Calculated properties

r2SCAN+U gives Ba3Mn2O8 (R-3m) a net moment of 0.0 μB/atom.